| crystal | system | functional | remark | result |
|---|---|---|---|---|
| gas-phase reaction Si(OEt)4 + H2S → Si(OEt)3(SH) + EtOH | - | ωB97M(2)//PBE0-D3(BJ) | not checked against measurements | reaction enthalpy change, ΔH_rxn (298 K) 57.4 kJ mol⁻¹ |
| gas-phase reaction Al(iPr-amd)(CH3)2 → Al(iPr-amd) + C2H6 | iPr-amd: N,N'-diisopropylacetamidinate | ωB97M-V//PBE0-D3(BJ) | not checked against measurements | molar enthalpy of reaction at 298 K 189.4 kJ mol⁻¹ |
| gas-phase reaction TiCp(OMe)3 + HF → TiF(OMe)3 + CpH | - | r²SCAN-D4//PBE0-D3(BJ) | not checked against measurements | reaction enthalpy change, ΔH_rxn (298 K) -52.3 kJ mol⁻¹ |
| gas-phase reaction TaF4(OiPr) → TaHF4 + Me2CO | - | ωB97M(2)//PBE0-D3(BJ) | not checked against measurements | reaction enthalpy change, ΔH_rxn (298 K) 220.1 kJ mol⁻¹ |
| ligand redistribution In(CH₃)₃(g) + AlH(CH₃)₂(g) → InH(CH₃)₂(g) + Al(CH₃)₃(g) | - | ωB97M-V//ωB97X-D3(BJ) | not checked against measurements | enthalpy change from reactants to products at 298 K -25.4 kJ mol⁻¹; Gibbs free energy change for the reaction at 100 °C and 1 bar -20.5 kJ mol⁻¹; Gibbs free energy change for the reaction at 200 °C and 1 bar -19.4 kJ mol⁻¹; Gibbs free energy change for the reaction at 300 °C and 1 bar -18.4 kJ mol⁻¹; Gibbs free energy change for the reaction at 400 °C and 1 bar -17.4 kJ mol⁻¹ |
| gas-phase reaction SiBr3Cl → SiBr2Cl + Br | - | ωB97M(2)//PBE0-D3(BJ) | - | molar enthalpy of reaction at 298 K 375.2 kJ mol⁻¹ |
| ligand redistribution ScBr₃(g) + Al(CH₃)₂Cl(g) → ScBr₂Cl(g) + Al(CH₃)₂Br(g) | - | PW6B95-D3(BJ)//ωB97X-D3(BJ) | not checked against measurements | enthalpy change from reactants to products at 298 K 2.1 kJ mol⁻¹ |
| gas-phase reaction WOI2 → WI2 + O | - | ωB97M-V//PBE0-D3(BJ) | not checked against measurements | molar enthalpy of reaction at 298 K 720.8 kJ mol⁻¹ |
| gas-phase reaction Ta(OtBu)5 → Ta(OH)(OtBu)4 + Me2C=CH2 | - | ωB97M-V//PBE0-D3(BJ) | not checked against measurements | reaction enthalpy change, ΔH_rxn (298 K) 67.0 kJ mol⁻¹; ΔG_rxn at 298 K and 1 bar 6 kJ mol⁻¹; ΔG_rxn at 500 K and 1 bar -37 kJ mol⁻¹; ΔG_rxn at 700 K and 1 bar -80 kJ mol⁻¹ |
| the gas-phase reaction Al(C2H5)2Cp → AlCp + CH3CH2CH2CH3 | - | CCSD(T)//PBE0-D3(BJ) | not checked against measurements | molar enthalpy of reaction at 298 K 13.1 kJ mol⁻¹ |
| gas-phase reaction GeI4 + H2S → GeI3(SH) + HI | - | r²SCAN-D4//PBE0-D3(BJ) | not checked against measurements | reaction enthalpy change, ΔH_rxn (298 K) 29.6 kJ mol⁻¹ |
| gas-phase reaction ZnH(nPr) → ZnH2 + propene | - | CCSD(T)//PBE0-D3(BJ) | not checked against measurements | reaction enthalpy change, ΔH_rxn (298 K) 102.4 kJ mol⁻¹ |
| gas-phase abstraction Ru(CH2CHCHCH2)(PhEt) + Cl → Ru(cyclo[C(CH2CH2)CHCHCHCHCH])(CH2CHCHCH2) + HCl | PhEt: ethylbenzene | PBE0-D3(BJ)//ωB97X-D3(BJ) | the same calculation in ωB97M-V missed its lab check on transition metals' reaction enthalpies | enthalpy change from reactants to products at 298 K -14.8 kJ mol⁻¹ |
| gas-phase reaction HfCl3(NHiPr) → HfHCl3 + HN=CMe2 | - | ωB97M(2)//PBE0-D3(BJ) | not checked against measurements | reaction enthalpy change, ΔH_rxn (298 K) 217.6 kJ mol⁻¹ |
| gas-phase reaction W((CH3)3CN)2(N(CH3)2)2 → WH((CH3)3CN)2(N(CH3)2) + CH3NCH2 | - | rev-vdW-DF2//PBE0-D3(BJ) | not checked against measurements | molar enthalpy of reaction at 298 K 151.8 kJ mol⁻¹ |
| the gas-phase reaction V(NHtBu)4 → V(NH2)(NHtBu)3 + Me2C=CH2 | - | ωB97M-V//PBE0-D3(BJ) | not checked against measurements | reaction enthalpy change, ΔH_rxn (298 K) 75.1 kJ mol⁻¹; ΔG_rxn at 298 K and 1 bar 17 kJ mol⁻¹; ΔG_rxn at 500 K and 1 bar -25 kJ mol⁻¹; ΔG_rxn at 700 K and 1 bar -68 kJ mol⁻¹ |
| gas-phase reaction Ta(CH3)3Cl2 → Ta(CH3)2Cl2 + CH3 | - | CCSD(T)//PBE0-D3(BJ) | not checked against measurements | molar enthalpy of reaction at 298 K 247.8 kJ mol⁻¹ |
| gas-phase reaction Mg(OiPr)2 → Mg(OH)(OiPr) + propene | - | CCSD(T)//PBE0-D3(BJ) | not checked against measurements | reaction enthalpy change, ΔH_rxn (298 K) 55.8 kJ mol⁻¹ |
| the gas-phase reaction Li(OEt) → LiH + MeCHO | - | r²SCAN-D4//PBE0-D3(BJ) | not checked against measurements | reaction enthalpy change, ΔH_rxn (298 K) 208.3 kJ mol⁻¹ |
| gas-phase reaction BiCl3 + HF → BiFCl2 + HCl | - | ωB97M(2)//PBE0-D3(BJ) | not checked against measurements | reaction enthalpy change, ΔH_rxn (298 K) 26.3 kJ mol⁻¹ |
| gas-phase reaction TiCp2Me2 + NH3 → TiCp2Me(NH2) + CH4 | - | CCSD(T)//PBE0-D3(BJ) | not checked against measurements | reaction enthalpy change, ΔH_rxn (298 K) -102.5 kJ mol⁻¹ |
| gas-phase reaction TiBr₄ + HCl → TiBr₃Cl + HBr | - | r²SCAN-D4//ωB97X-D3(BJ) | the same calculation in ωB97M-V missed its lab check on transition metals' reaction enthalpies | enthalpy change from reactants to products at 298 K -0.2 kJ mol⁻¹ |
| gas-phase reaction BCl2(OEt) → BCl2(OH) + C2H4 | - | ωB97M(2)//PBE0-D3(BJ) | not checked against measurements | reaction enthalpy change, ΔH_rxn (298 K) 65.6 kJ mol⁻¹ |
| gas-phase reaction PdCp(allyl) + H2 → Pd(allyl)H + CpH | - | ωB97M(2)//PBE0-D3(BJ) | not checked against measurements | reaction enthalpy change, ΔH_rxn (298 K) 157.6 kJ mol⁻¹ |